Q: What does r2SCAN+rVV10 give for a Cl atom (bonded to In of the surface) of reacted HfCl4 (split into Cl3Hf (on In and O) and Cl (on In)) on hydroxylated bixbyite In2O3(111), with 3.4 bridging OH per nm² (coverage 0.56 per nm²) (remark: other products may be lower)?
A: The bond length between adsorbate Cl and surface In is 2.44 Å and the height z (z = 0 at the top heavy atom of the adsorbate-free surface) is 0.6 Å.